Formula  Symmetry  System  Method  Remark  Result
the aqueous cleavage of the Si-N bond of Si(OH)2-NH in the ring Si(OH)2NH(SiH2NH)3 (a cluster model of silicon nitride) by HF2⁻  -  3 further explicit waters, etchant at 1 mol/L, an alternative to the lowest path found, associative path  r2SCAN-D4/SMD//B3LYP-D4  this method missed its lab check; ωB97M-V's Si-N barriers are far below those from measured etch rates  overall free-energy barrier ΔG‡ (25 °C, largest climb from the reactants or any earlier minimum) 54.4 kJ/mol
gas-phase reaction MoCl5 + cyclo[NHSiH2NHSiH2] → Mo(NHSiH2NHSiH2Cl)Cl4  -  second reactant: a molecular model of a silazane ring of two Si; surface modeled: silicon nitride  ωB97X-D3(BJ)  -  Mo···Cl separation in the product after cleavage of this bond 4.49 Å; product Mayer bond order for the broken molybdenum–chlorine bond 0.00; new Mo–N bond length in the product 1.86 Å; Mayer bond order (MBO) of the newly formed Mo–N bond in the product 1.30; new Si–Cl bond length in the product 2.06 Å; Mayer bond order (MBO) of the newly formed Si–Cl bond in the product 1.11
the reaction IrCl(CO)3(g) + 1/2 chd(g) → Ir(s) + 1/2 C6H6(g) + 3 CO(g) + HCl(g)  -  chd: 1,3-cyclohexadiene  rev-vdW-DF2  this method missed its lab check, putting depositions too far uphill  ZPE-uncorrected reaction energy (electronic energies only) 1.84 eV; reaction Gibbs energy at 200 °C with all gaseous species at partial pressures of 1 bar -0.31 eV; reaction Gibbs energy at 300 °C with all gaseous species at partial pressures of 1 bar -0.70 eV; reaction Gibbs energy at 400 °C with all gaseous species at partial pressures of 1 bar -1.10 eV
bare Ru(0001)  -  N atom (bonded to 2 C and Si, and to Ru of the surface) of intact adsorbed SiMe3(NEt2), coverage 0.99 per nm²  r2SCAN on r2SCAN+rVV10 geometries  -  N Bader charge (ground state) -1.41 e; net Bader charge of the core-ionized nitrogen atom, core-hole charge included -1.29 e; Bader electrons gained by the adsorbate upon core-hole creation (overestimates the charge transfer) 0.46
monoclinic zirconium(IV) oxide  P21/c, No. 14  Li atom occupying a Zr lattice site, net spin 0 μB at charge -1 and 1 μB at charge -2  HSE06  one charge is never the lowest (negative U); one vibration describes it poorly; such values missed their lab check  effective mode energy in charge state -1, one-dimensional -1/-2 configuration coordinate 104 meV; effective mode energy in charge state -2, one-dimensional -1/-2 configuration coordinate 37 meV
Ti in place of one W atom 3.1 Å below the Si-terminated tetragonal WSi2(112) surface  -  -  rev-vdW-DF2  -  vertical offset of Ti above the highest atoms of the clean substrate -3.07 Å; distance of Ti from the ideal lattice position 0.07 Å; distance from the titanium atom to its nearest silicon neighbor 2.62 Å; distance from the titanium atom to its nearest tungsten neighbor 3.14 Å; partial charge on Ti from Bader analysis 1.10 e; maximum relaxation distance of any host atom 0.37 Å
the gas-phase dissociative ionization e⁻ + C2F3Cl → CFCl⁺ + CF2 + 2 e⁻  -  parent molecule: chlorotrifluoroethylene  r2SCAN-D4//ωB97X-D3(BJ)  -  0 K thermochemical threshold energy 13.56 eV
4H-carborundum  P63mc, No. 186  As hopping between interstitial positions, path: the lowest for long-range travel within one plane, charge +1  r2SCAN  a change of spin could lower the barrier; a rival form or path lies close; the supercell may bias an open shell's anisotropy; not checked against measurements  migration barrier at a hydrostatic volumetric strain of -1.5% 3.033 eV; migration barrier at a hydrostatic volumetric strain of +1.5% 3.291 eV; migration barrier E_m (ε_biaxial = -2%, (001) plane) 3.108 eV; migration barrier E_m (ε_biaxial = +2%, (001) plane) 3.229 eV; minimum hopping barrier among orientations at ε = -1% under uniaxial stress σ ∥ [100] 3.228 eV; minimum hopping barrier among orientations at ε = +1% under uniaxial stress σ ∥ [100] 3.230 eV
In-Ga-Zn oxide (amorphous, 2:1:1 metal atomic ratio)  -  O atom (bonded to 2 In and 2 Zn; 3.33 Å from the defect) at an O vacancy (charge 0; the missing O was bonded to 3 In and 1 Zn; nearest metals Zn at 1.7 Å, In at 1.8 Å, In at 2.2 Å, In at 2.6 Å and Zn at 3.5 Å)  r2SCAN  not checked against measurements; a learned potential made the glass; with the core hole its sign may differ  ΔE_B(O 1s, initial state) with respect to the pristine-film O average -0.04 eV; initial-state oxygen 1s core-electron binding energy minus that of the same atom without the defect 0.12 eV
bare Cu(111)  -  reaction [I]* + HfCp(NMe2)3 → NMe2* + [I]Hf(C5H5)(NMe2)2 (HfCp(NMe2)3 = (cyclopentadienyl)tris(dimethylamido)hafnium) at a full inhibitor layer of iodoethane (bound by EtI → C2H5* + I*; 2.7 per nm²), 1.48 nm² cell  rev-vdW-DF2//r2SCAN+rVV10  not checked against measurements; from a constrained structure, not a true saddle  E_TS relative to the separated reactants 1.35 eV; activation energy from the adsorbed state 2.04 eV
amorphous HfO2 with 6.7×10¹⁴ OH/cm²  -  (cyclopentadienyl)tris(dimethylamido)hafnium adsorbed on a full inhibitor layer of butanoic acid (bound by nPrCOOH + OH* → C4H7O2* + H2O; 5.0 per nm²), 1.19 nm² cell  rev-vdW-DF2//r2SCAN+rVV10  not checked against measurements; one patch of a glass that a learned potential made  molecular E_ads, negative for exothermic adsorption -0.64 eV
oxygen interstitial defect in amorphous In-Ga-Zn oxide of metal composition In:Ga:Zn = 3:1:2  -  charge 0, as a peroxide ion, with O bonded to In at 2.15 Å, In at 2.17 Å, and O bonded to Zn at 2.00 Å, In at 2.26 Å  r2SCAN  a learned potential made the glass  distance between the two bonded oxygen atoms 1.483 Å; highest harmonic vibrational frequency of the defect atoms (host fixed) 890 cm-1; mean Bader charge on those oxygen atoms -0.71 e
isolated neutral Mg–Pt atom pair  -  lowest electronic state found, relative to the separate atoms  scalar-relativistic r2SCAN  not checked against measurements; lacks spin-orbit coupling, which matters here  interaction energy at a separation of 0.9 Å 172.6 eV; interaction energy at a separation of 1 Å 109.2 eV; interaction energy at a separation of 1.1 Å 69.31 eV; interaction energy at a separation of 1.2 Å 43.61 eV; interaction energy at a separation of 1.3 Å 27.29 eV; interaction energy at a separation of 1.4 Å 16.78 eV
(0001) plane of low quartz (α-SiO2) with a silanol number of 9.7 OH/nm² (all geminal)  -  ordered monolayer of the silanetriol C6H8O3Si (O-H* + R-Si(OH)3 → O-Si(OH)2R* + H2O, R = phenyl), 3.25 molecules per nm², 2 per cell  BEEF-vdW on rev-vdW-DF2 geometries  not checked against measurements; the silanes aren't cross-linked  reaction energy per molecule relative to the uncoated surface and gas-phase molecules (negative = favorable) -0.36 eV
CoCp2 adsorbed on Co/Si-terminated CoSi(100)  -  -  detailed balance with unit sticking on r2SCAN+rVV10//rev-vdW-DF2  the same calculation in rev-vdW-DF2 missed its lab check on binding energies; the energy of spin polarization is rev-vdW-DF2's; the slab's lower magnetic state isn't used  log10(k_des/s⁻¹) at 200 °C 4.8; log10(k_des/s⁻¹) at 300 °C 7.1; log10(k_des/s⁻¹) at 400 °C 8.6
GaF3 + SiCl2 → Ga(SiCl2F)F2 (insertion, gas phase)  -  -  ωB97X-D3(BJ)  -  Ga Hirshfeld charge (product) 0.58 e; Si Hirshfeld charge (product) 0.34 e